transition-state theory on r2SCAN+rVV10 gives HfCl4 adsorbed on a full inhibitor layer of butyltrihydroxysilane (bound by Si(nBu)(OH)3 → SiC4H11O3* + ½ H2; 5.1 per nm²) on clean ruthenium (0001) surface (1.57 nm² cell, gas at 10 Pa) (remark: not checked against measurements; with estimated vibrations) a common logarithm of the fraction of sites occupied by the intact molecule at equilibrium at 250 °C, disregarding reactions of -9.9.
transition-state theory on ωB97M-V//r2SCAN+rVV10 gives bis(cyclopentadienyl)nickel adsorbed on a full inhibitor layer of (dimethylamino)trimethylsilane (bound by SiMe3(NMe2) + H* → SiC3H9* + C2H7N; 2.8 per nm²), less one molecule per cell, on amorphous SiO2 with 4.1 OH per 100 Å² of surface (1.45 nm² cell, gas at 10 Pa) (remark: not checked against measurements; one patch of a glass that a learned potential made; the slab has a lower form; with estimated vibrations) a common logarithm of the fraction of sites occupied by the intact molecule at equilibrium at 250 °C, disregarding reactions of -5.7.
transition-state theory on r2SCAN+rVV10 gives Mo(CO)6 adsorbed on a full inhibitor layer of (dimethylamino)dimethyl(octyl)silane (bound by SiMe2(nOct)(NMe2) → SiC12H28N* + ½ H2; 2.6 per nm²) on clean molybdenum (110) surface (1.54 nm² cell, gas at 10 Pa) (remark: not checked against measurements; with estimated vibrations) a common logarithm of the fraction of sites occupied by the intact molecule at equilibrium at 250 °C, disregarding reactions of -8.1.
transition-state theory on optB88-vdW//r2SCAN+rVV10 predicts that H2 adsorbed on Si(100)-(2×1), with one H on each dimer atom, carrying the product of Mo(PhEt)2 → Mo(PhEt)* + PhEt (with further changes of bonds) (1.18 nm² cell, gas at 10 Pa) (remark: not checked against measurements; the precursor's own reaction is doubtful) has a common logarithm of the fraction of sites occupied by the intact molecule at equilibrium at 250 °C, disregarding reactions of -8.1.
transition-state theory on rev-vdW-DF2//r2SCAN+rVV10 predicts that (cyclopentadienyl)tris(dimethylamido)hafnium adsorbed on a full inhibitor layer of 1-octanethiol (bound by OctSH → C8H17S* + ½ H2; 6.1 per nm²) on bare W(110) (1.48 nm² cell, gas at 10 Pa) (remark: not checked against measurements; with estimated vibrations) has a common logarithm of the fraction of sites occupied by the intact molecule at equilibrium at 250 °C, disregarding reactions of -11.9.
transition-state theory on rev-vdW-DF2//r2SCAN+rVV10 predicts that tetrakis(dimethylamido)hafnium adsorbed on a full inhibitor layer of isopropanol (bound by iPrOH → C3H7O* + ½ H2; 3.4 per nm²) on bare Cu(111) (1.48 nm² cell, gas at 10 Pa) (remark: not checked against measurements; with estimated vibrations) has a common logarithm of the fraction of sites occupied by the intact molecule at equilibrium at 250 °C, disregarding reactions of -11.6.
transition-state theory on rev-vdW-DF2//r2SCAN+rVV10 gives tricarbonyl(1,3-cyclohexadiene)ruthenium adsorbed on a full inhibitor layer of ethanol (bound by EtOH → C2H5O* + ½ H2; 6.7 per nm²) on bare TiN(100) (1.78 nm² cell, gas at 10 Pa) (remark: not checked against measurements; its electronic state is in doubt; with estimated vibrations) a common logarithm of the fraction of sites occupied by the intact molecule at equilibrium at 250 °C, disregarding reactions of -11.2.
transition-state theory on optB88-vdW//r2SCAN+rVV10 predicts that tricarbonyl(trimethylenemethane)ruthenium adsorbed on a full inhibitor layer of aniline (bound by aniline → C6H6N* + H*; 1.7 per nm²), less one molecule per cell, on bare noncrystalline HfO2 (1.19 nm² cell, gas at 10 Pa) (remark: not checked against measurements; one patch of a glass that a learned potential made; the reference layer relaxed to a lower form; with estimated vibrations) has a common logarithm of the fraction of sites occupied by the intact molecule at equilibrium at 250 °C, disregarding reactions of -3.5.
transition-state theory on r2SCAN+rVV10 gives Mo(C6H6)2 adsorbed on (0001) surface of wurtzite CoO bearing 5.7 bridging OH groups per square nanometre, representing cobalt native oxide (1.40 nm² cell, gas at 10 Pa) (remark: not checked against measurements; a structure isn't fully relaxed) a common logarithm of the fraction of sites occupied by the intact molecule at equilibrium at 250 °C, disregarding reactions of -5.5.
transition-state theory on rev-vdW-DF2//r2SCAN+rVV10 predicts that bis(ethylcyclopentadienyl)ruthenium adsorbed on a full inhibitor layer of aniline (bound by aniline + OH* → C6H6N* + H2O; 4.3 per nm²) on amorphous InGaZnO4 with 6.9 OH per 100 Å² of surface (1.16 nm² cell, gas at 10 Pa) (remark: not checked against measurements; one patch of a glass that a learned potential made; the slab has a lower form; with estimated vibrations) has a common logarithm of the fraction of sites occupied by the intact molecule at equilibrium at 250 °C, disregarding reactions of -8.8.
transition-state theory on ωB97M-V//r2SCAN+rVV10 predicts that bis(ethylcyclopentadienyl)ruthenium adsorbed on a full inhibitor layer of (3-aminopropyl)triethoxysilane (bound by APTES → SiC9H22NO3* + H*; 1.7 per nm²) on a-Si3N4 slab terminated by NH2 (4.3 nm⁻²) and NH (4.3 nm⁻²) (1.16 nm² cell, gas at 10 Pa) (remark: not checked against measurements; one patch of a glass that a learned potential made; the reference layer relaxed to a lower form; the slab has a lower form; with estimated vibrations) has a common logarithm of the fraction of sites occupied by the intact molecule at equilibrium at 250 °C, disregarding reactions of -4.6.
transition-state theory on rev-vdW-DF2//r2SCAN+rVV10 predicts that diethylzinc adsorbed on a full inhibitor layer of aniline (bound by aniline + OH* → C6H6N* + H2O; 4.5 per nm²) on amorphous Al2O3 with 7.2 OH per 100 Å² of surface (1.11 nm² cell, gas at 10 Pa) (remark: not checked against measurements; one patch of a glass that a learned potential made; the slab has a lower form; with estimated vibrations) has a common logarithm of the fraction of sites occupied by the intact molecule at equilibrium at 250 °C, disregarding reactions of -9.9.
transition-state theory on optB88-vdW//r2SCAN+rVV10 predicts that HfCl4 adsorbed on a full inhibitor layer of butanethiol (bound by BuSH → C4H9S* + ½ H2; 7.0 per nm²), less one molecule per cell, on clean rhodium (111) surface (0.99 nm² cell, gas at 10 Pa) (remark: not checked against measurements; its electronic state is in doubt; r2SCAN+rVV10's magnetism here may be an artefact; the reference layer relaxed to a lower form; with estimated vibrations) has a common logarithm of the fraction of sites occupied by the intact molecule at equilibrium at 250 °C, disregarding reactions of -8.5.
transition-state theory on rev-vdW-DF2//r2SCAN+rVV10 predicts that tricarbonyl(trimethylenemethane)ruthenium adsorbed on a full inhibitor layer of butanal (bound by butanal → C4H7O* + ½ H2; 6.1 per nm²) on clean cobalt (0001) surface (1.47 nm² cell, gas at 10 Pa) (remark: not checked against measurements; with estimated vibrations) has a common logarithm of the fraction of sites occupied by the intact molecule at equilibrium at 250 °C, disregarding reactions of -11.4.
transition-state theory on optB88-vdW//r2SCAN+rVV10 gives (cyclopentadienyl)tris(dimethylamido)hafnium adsorbed on H-passivated 4H-SiC(0001) with one H atom per top-layer Si (0.98 nm² cell, gas at 10 Pa) (remark: not checked against measurements; on the hexagonally stacked one of this polytype's two terraces) a common logarithm of the fraction of sites occupied by the intact molecule at equilibrium at 250 °C, disregarding reactions of -7.6.
transition-state theory on rev-vdW-DF2//r2SCAN+rVV10 predicts that MoO2Cl2 adsorbed on a full inhibitor layer of butylphosphonic acid (bound by BuPO3H2 + OH* → PC4H10O3* + H2O; 1.4 per nm²), less one molecule per cell, on amorphous WO3 with 4.1 OH per nm² (a model of tungsten's native oxide) (1.46 nm² cell, gas at 10 Pa) (remark: not checked against measurements; one patch of a glass that a learned potential made; with estimated vibrations) has a common logarithm of the fraction of sites occupied by the intact molecule at equilibrium at 400 °C, disregarding reactions of -8.7.
transition-state theory on optB88-vdW//r2SCAN+rVV10 predicts that H2O adsorbed on a full inhibitor layer of trimethoxy(propyl)silane (bound by Si(nPr)(OMe)3 → SiC6H15O3* + ½ H2; 1.8 per nm²) on clean platinum (111) surface (1.67 nm² cell, gas at 10 Pa) (remark: r2SCAN+rVV10 missed its lab check on layers' densities and losses) has a common logarithm of the fraction of sites occupied by the intact molecule at equilibrium at 250 °C, disregarding reactions of -6.9.
transition-state theory on rev-vdW-DF2//r2SCAN+rVV10 gives tetrakis(dimethylamido)hafnium adsorbed on a full inhibitor layer of ethanol (bound by EtOH → C2H5O* + ½ H2; 7.8 per nm²), less one molecule per cell, on bare cubic TaN(100), distorted (1.54 nm² cell, gas at 10 Pa) (remark: not checked against measurements; its electronic state is in doubt; the ideal slab's distortion is peculiar to this cell; with estimated vibrations) a common logarithm of the fraction of sites occupied by the intact molecule at equilibrium at 250 °C, disregarding reactions of -10.5.
transition-state theory on rev-vdW-DF2//r2SCAN+rVV10 predicts that H2O adsorbed on a full inhibitor layer of acetylacetone (enol) (bound by Hacac + OH* → C5H7O2* + H2O; 2.5 per nm²) on amorphous RuO2 film on Ru(0001) bearing 3.8 OH/nm² (model of the native oxide on Ru) (1.57 nm² cell, gas at 10 Pa) (remark: r2SCAN+rVV10 missed its lab check on layers' densities and losses; its electronic state is in doubt; one patch of a glass that a learned potential made) has a common logarithm of the fraction of sites occupied by the intact molecule at equilibrium at 250 °C, disregarding reactions of -3.6.